DFT results

| crystal | space group | case | functional | remark | result |
|---|---|---|---|---|---|
| As on Ga's site near the interface of Al2O3 on cation-terminated In0.5Ga0.5As(001) | - | 0.6 Å into the In0.5Ga0.5As from interface 1, the upper cation-terminated (001) face of In0.5Ga0.5As against Al2O3 | TASK | one site in one model; a metastable level in HSE06; the same calculation in HSE06 missed its lab check | transition level above valence band of In0.5Ga0.5As (+2/+1) 0.34 eV |
| amorphous indium-gallium oxide (1:2 In:Ga) | - | O atom (bonded to 3 In and 1 Ga; 2.69 Å from the defect) at an O vacancy holding two H (charge 0; as two H on metals; the missing O was bonded to 1 In and 2 Ga; nearest metals Ga at 2.0 Å, Ga at 2.2 Å, In at 2.3 Å, Ga at 2.8 Å and Ga at 3.5 Å) | DFT (r2SCAN) | such values missed their lab check; a learned potential made the glass | quadrupole coupling C_Q of ¹⁷O 2.17 MHz; field-gradient asymmetry η 0.69 |
| AlIr | Pm-3m | Co diffusion via vacancies, substituting for Ir, as a complex with a vacant Ir site | DFT (r2SCAN) | not checked against measurements; the ideal crystal is unstable in this method; an upper bound; activation energies built on it missed their lab check | migration barrier (in all three dimensions) 4.82 eV; top of the highest hop in which the guest moves (above the lowest guest-vacancy pair) 3.12 eV |
| α-cristobalite SiO2(101) with a single-silanol density of 4.9 nm⁻² | - | band of the symmetric Si-C stretch of CH3 bonded to Si (mixed with the symmetric Si-O stretch of O bonded to two Si; one mode per cell) at the reacting site before the step O-SiMe3* + GaMe3 → O-GaMe2* + SiMe4 (earlier: SiMe3(NMe2) binds at O-H and loses NMe2 as HNMe2), 1.6 nm² supercell | r²SCAN+rVV10 | not checked against measurements; less sure, as it couples to atoms that were held | infrared intensity (per cell, field normal to the surface) 5.9 km/mol |
| h-boron nitride | P63/mmc | H-B pair (H_i–B_N), defect charge 0, Cs point symmetry, lattice constants taken from experiment | RPBE | - | bond length H-B (the shortest at the defect) 1.240 Å |
| V_O near the HfO2/GaN(0001) interface | - | 0.8 Å into the amorphous HfO2 from interface 1, the Ga face, (0001), of GaN against HfO2, at a site bonded to 1 Ga + 2 Hf, Fermi level at the VBM of GaN, against O2 molecules | DFT (r2SCAN) | one site in one model; includes a wider rearrangement of the stack; not converged with the cell's size; not checked against measurements | formation energy (charge +1) 3.66 eV; formation energy (charge 0) 5.14 eV |
| product complex (PC) of the gas-phase protolysis reaction PtF6 + HN(CH3)2 → Pt(N(CH3)2)F5 + HF | - | S = 1 | ωB97X-D3(BJ) | - | entropy at 298 K and 1 bar relative to the separated reactants -117.6 J/(mol K); total Hirshfeld charge on the first reactant's atoms -0.52 e; net spin population on the first reactant's atoms 1.05 |
| CH2CH2OH on (0001)-oriented ruthenium with a preadsorbed MeCp density of 1.9 × 10¹⁴ cm⁻² | - | 1.59 nm² surface supercell | optB88-vdW//rev-vdW-DF2 | the same calculation in rev-vdW-DF2 missed its lab check on clean surfaces | formation energy (against CH4(g), H2O(g) and H2(g)) 1.38 eV |
| scission of the Ge–O linkage in Ge(GeH3)(OH)2–OGeH3 (cluster representing the native oxide on Ge) by H3PO4 in water | - | associative pathway, 3 additional explicit waters, etchant concentration 1 mol/L | PBE0-D3(BJ)/SMD//B3LYP-D4 | this method missed its lab check | Gibbs energy of the reactant complex relative to the separated reactants (25 °C) -1.2 kJ/mol; Gibbs energy of the first transition state relative to the separated reactants (Ge-O forms and H transfer, 25 °C) 44.6 kJ/mol; Gibbs energy of the intermediate relative to the separated reactants (adduct, 25 °C) 29.2 kJ/mol; Gibbs energy of the product complex relative to the separated reactants (25 °C) 10.3 kJ/mol |
| hydroxylated anatase TiO2(001) slab with 4.7 terminally bound OH per nm² of surface | - | surface Ti atom (bonded to 5 O, and to O of the adsorbate; 1.5 Å below the adsorbate-free surface's top heavy atom) beside the adsorbed product of the step O-TiBr3* + H2O → O-TiBr2(OH)* + HBr (earlier: TiBr4 binds at O-H and loses Br as HBr), adsorption density 0.78 nm⁻² | HSE06 ΔSCF on r²SCAN+rVV10 geometries | its lab check passed, but had no case like this; the real surface's full reconstruction is left out; its calibration, in a metal, may not carry over; the product may have lower forms; less sure, as electrons probably drifted into a level that the hole pulls down; less sure for a transition metal in a compound | core-level Ti 2p3/2 binding energy (from the vacuum level of the adsorbate-free surface, calibrated to one measured line) 463.91 eV |
| polar orthorhombic (Pca21) ZrO2 with Ce on 6.25% of the cation sites | - | (111) film, ε_xx = ε_yy = +1%, single SQS cell (Zr30Ce2O64), lowest unconstrained switching pathway found, 32 f.u. switched | HSE06 on r²SCAN+rVV10 geometries | not checked against measurements; its saddle is one of uniform reversal | switching barrier 26.5 meV per formula unit |
| amorphous In-Ga-Zn-O (In:Ga:Zn = 1:1:2) | - | Zn atom (neighbours O at 1.99, 1.99 and 2.02 Å; H at 1.66 Å; nearest metal Zn at 2.66 Å; 1.66 Å from the defect) at an O vacancy holding one H (charge -1; as H on metal; the missing O was bonded to 2 Ga and 1 Zn; nearest metals Ga at 1.5 Å, Ga at 1.7 Å, Zn at 2.1 Å, Zn at 3.2 Å and Zn at 3.4 Å) | DFT (r2SCAN) | such values missed their lab check; a learned potential made the glass; metals trap two of the electrons, and in HSE06 such forms are almost never as stable as charge +1 | quadrupole coupling C_Q of ⁶⁷Zn 19.8 MHz; field-gradient asymmetry η 0.81 |
| one N atom on a suspended h-BN monolayer with a B-centred tetravacancy (the B and its three nearest neighbours removed) | - | - | HSE06-D3(BJ) on r²SCAN+rVV10 geometries | r2SCAN+rVV10 missed the one such barrier measured; bonds of the sheet break open; only between two bound sites, not for getting free; leaving the opening costs more; changing places with one of the sheet's atoms may be far easier; partly strain, at r2SCAN+rVV10's lattice constant | barrier to pass through the sheet from where it lands 0.00 eV |
| reaction Co(iPr-dad)2* → Co(CH3CH(CH3)NCHCNCH(CH3)CH3)(iPr-dad)* + H* on Co/Si-terminated CoSi(100) precovered with 2.6 CH3 per nm² | - | 1.56 nm² cell, iPr-dad: 1,4-diisopropyl-1,4-diazabutadiene | r²SCAN+rVV10//rev-vdW-DF2 | the same calculation in rev-vdW-DF2 missed its lab check on clean surfaces' barriers; the energy of spin polarization is rev-vdW-DF2's; the program warned about an electronic state; the slab's lower magnetic state isn't used | activation barrier from the adsorbed reactant 0.85 eV |
| clean Co(0001) surface | - | Cl atom (bonded to Mo, and to 3 Co of the surface) of intact adsorbed MoOCl4, adsorption density 1.19 nm⁻² | r²SCAN ΔSCF on r²SCAN+rVV10 geometries | not checked against measurements; at best metastable, as a reacted form is lower | core-level Cl 2p3/2 binding-energy shift (relative to Cl bonded to Mo in gaseous MoOCl4, after adding the adsorbate-free surface's work function) -1.95 eV; initial-state part of the Cl 2p3/2 shift (relative to Cl bonded to Mo in gaseous MoOCl4, after adding the adsorbate-free surface's work function) 0.54 eV; final-state (screening) part of the Cl 2p3/2 shift (relative to Cl bonded to Mo in gaseous MoOCl4, after adding the adsorbate-free surface's work function) -2.49 eV |
| amorphous In-Ga-Zn oxide (In:Ga:Zn = 3:2:1) | - | O atom (bonded to 2 In and 2 Ga; 3.59 Å from the defect) at an O vacancy (charge 0; the missing O was bonded to 1 In and 2 Ga; nearest metals In at 1.7 Å, Ga at 1.8 Å, Ga at 2.6 Å, Ga at 3.1 Å and In at 3.8 Å) | DFT (r2SCAN) | such values missed their lab check; a learned potential made the glass | quadrupole coupling C_Q of ¹⁷O 2.32 MHz; field-gradient asymmetry η 0.69 |
| otherwise clean Si(001)-2×1, strained by +3.0% in its plane | - | reaction SiH3* → SiH2* + H* (decomposition of an adsorbed fragment; the group's H moves to a surface Si atom that is two bonds from its site) at the two atoms of one dimer (Si-SiH3 and Si-H), 2.51 nm² cell | rev-vdW-DF2//r²SCAN+rVV10 | r2SCAN+rVV10 missed its lab check on barriers; a bare dimer is flat rather than buckled in some state; a spin crossing wasn't calculated; its electronic state is in doubt; on this stretched face a flat dimer may be lower | reverse barrier 0.36 eV |
| AlN(0001) 2×2 (N adatoms, H-covered) | - | reaction CH3(g) + H* → CH4(g) (abstraction by a radical) at a surface N adatom, surface cell area 1.00 nm² | ωB97M-V//r²SCAN+rVV10 | r2SCAN+rVV10 missed its lab check on barriers; a higher saddle may lie on the way; the barrier may be largely the molecule's release from another site | transition-state energy (relative to the separated reactants) 0.68 eV; reverse barrier (from the adsorbed products) 0.31 eV |
| SiH3N(CH3)2 on the Si-terminated CoSi2(111) surface bearing 1.3 N,N′-diisopropylacetamidinate ligands per nm² | - | 1.49 nm² cell, iPr-amd: N,N'-diisopropylacetamidinate | optB88-vdW//rev-vdW-DF2 | the same calculation in rev-vdW-DF2 missed its lab check on clean surfaces; it may split as it lands | adsorption energy (negative if bound) -0.36 eV |
| bare, unpassivated (100) TiN | - | surface Ti atom (bonded to 5 N, and to Si of the adsorbate; level with the adsorbate-free surface's top heavy atom) beside the adsorbed product of the step SiH4 → SiH3* + H*, adsorption density 0.86 nm⁻² | PBEsol ΔSCF on r²SCAN+rVV10 geometries | its lab check passed, but had no case like this; the program warned about the relaxation's electronic state; its calibration, in a metal, may not carry over; the product may have lower forms | core-level Ti 2p3/2 binding energy (from the Fermi level, calibrated to one measured line) 454.80 eV |
| alpha-gallium mononitride | - | F-Zn pair (F_i–Zn_Ga), charge 0, atom: F with 1 N at 1.53 Å and 1 Zn at 1.94 Å, part of the defect | r²SCAN ΔSCF | such values missed their lab check, which had only other elements | core-level F 1s binding-energy shift (relative to F on N's site at charge +2) -0.92 eV; initial-state part of the F 1s shift (relative to F on N's site at charge +2) -0.61 eV; final-state (screening) part of the F 1s shift (relative to F on N's site at charge +2) -0.31 eV |
| iridium (Ir) | Fm-3m | S randomly substituted for Ir, N_defects/N_sites = 12.0/100 | DFT-PBEsol | many defects may have changed form on relaxing; not fully relaxed | density of states at the Fermi level 0.88 states/(eV atom) |
| amorphous Ni36Al24O40 | - | melt-quenched, begun with parallel moments, atoms at rest | r²SCAN + Kubo-Greenwood on PBEsol geometries | the same calculation in PBEsol missed its lab check on glasses; the cells have too few levels near the Fermi level for a sure extrapolation; the true value may be far higher, owing to localization; its elements have begun to separate, so it may depend on the cell's size; one sample has a void; this functional tends to overestimate metals' moments; a learned potential made the glass | residual resistivity of one spin channel alone (spin parallel to the starting moments) 1500 μΩ cm; residual resistivity of one spin channel alone (spin antiparallel to the starting moments) 1400 μΩ cm |
| Ga7AlAs8 | F-43m | C on Ga's site, an ordered alloy, on the 4a site with 4 As neighbours at a mean 2.46 Å, with the pure elements as reservoirs | r²SCAN with HSE06 band edges | not checked against measurements | formation energy with Fermi level in mid gap 4.94 eV; most stable charge with Fermi level in mid gap 1 e |
| the reaction CHOH* → HCO* + H* on Al-terminated NiAl(100) | - | - | harmonic transition-state theory on RPBE//rev-vdW-DF2 | - | log10 of the forward rate constant in s⁻¹ (200 °C) 9.3; log10 of the forward rate constant in s⁻¹ (300 °C) 10.0; log10 of the forward rate constant in s⁻¹ (400 °C) 10.4; log10 of the backward rate constant in s⁻¹ (300 °C, per site at unit coverages) -3.3 |
| CH3NC(CH3)NCH2* → CH3NC(CH3)N* + CH2* step on the Ni/Si-terminated NiSi(010) slab (bulk axes ordered b < a < c) | - | - | harmonic transition-state theory on RPBE//rev-vdW-DF2 | - | log10 of the forward rate constant in s⁻¹ (200 °C) 1.1; log10 of the forward rate constant in s⁻¹ (300 °C) 3.4; log10 of the forward rate constant in s⁻¹ (400 °C) 5.0; log10 of the backward rate constant in s⁻¹ (300 °C, per site at unit coverages) 0.2; log10 of the reaction probability per collision from the gas (300 °C) 0.0 |
| Hf(CH3)2* fragmentation step giving Hf(CH3)* + CH3* on a HfN(100) slab with an Hf/N mixed termination | - | - | optB88-vdW//rev-vdW-DF2 | the same calculation in rev-vdW-DF2 missed its lab check | activation barrier from the adsorbed reactant 1.27 eV |
| amorphous In-Ga-Zn-O (In:Ga:Zn = 2:1:3) | - | Ga atom (bonded to 4 O; 3.43 Å from the defect) at interstitial H (charge -1; as H on metal; nearest metals Ga at 1.6 Å, Zn at 1.9 Å, Zn at 3.1 Å, In at 3.2 Å and In at 3.3 Å) | LAK on r²SCAN geometries | such values missed their lab check; a learned potential made the glass; usually not the lowest form at this charge; includes a lasting rearrangement of the glass | quadrupole coupling C_Q of ⁷¹Ga 8.0 MHz |
| gas-phase proton-transfer reaction CrO2Cl2 + H2O2 → CrO2(OOH)Cl + HCl | - | - | PW6B95-D3(BJ)//ωB97X-D3(BJ) | the same calculation in ωB97M-V missed its lab check on transition metals' reaction enthalpies | reaction enthalpy at 298 K 7.9 kJ/mol |
| the aqueous cleavage of the Al-O bond of Al(OH)F(H2O)-OAl(OH)2(H2O) (a cluster model of Al2O3) by water | - | 3 further explicit waters, in pure water, hydrolysis | ωB97M-V/SMD//B3LYP-D4 | this method missed its lab check; includes the metal's uptake of water; the metal may hold too few waters; forms with a further bridge, which can be much lower, were left out | electronic energy of the product complex relative to the separated reactants -76.3 kJ/mol |
| zinc-blende SiGe | F-43m | Ga on Si's site next to a vacancy of Si, an ordered alloy, charge 0, spin 1/2, about C1 symmetry, nucleus: Ge with 3 Si at 2.42 to 2.51 Å, 3.71 Å from the atom with the most spin | r²SCAN on HSE06 geometries | - | net spin on the atom (in its Voronoi cell) 0.030 electrons |
| amorphous gallium-zinc oxide (5:1 Ga:Zn) | - | O atom (bonded to 2 Ga and 1 Zn; 3.84 Å from the defect) (the lower in shift of 2 such) at interstitial H (charge +1; as a hydroxyl; nearest metals Ga at 2.4 Å, Ga at 2.5 Å, Ga at 2.9 Å, Ga at 3.0 Å and Ga at 3.0 Å) | DFT (r2SCAN) | not checked against measurements; a learned potential made the glass; without the cell's charged background, about 0.2 eV higher per unit of positive charge; with the core hole its sign may differ | initial-state O 1s binding-energy shift (relative to its element's mean in the defect-free film) -0.42 eV; initial-state O 1s binding-energy shift (relative to the same atom without the defect) -0.46 eV |